Simulation summary

When BeZnSeTe (space group P3m1) (+1.5% biaxial strain in the (0001) plane) is calculated with HSE06@PBE, the calculated band-gap energy is 2.11 eV.
We ran MACE-MPA-0 (machine-learned potential) on SrAgNiAs2 (space group I-4m2, No. 119) ((001) in-plane biaxial strain of -1%) and found that its mean atomic volume is 20.2 A^3/atom.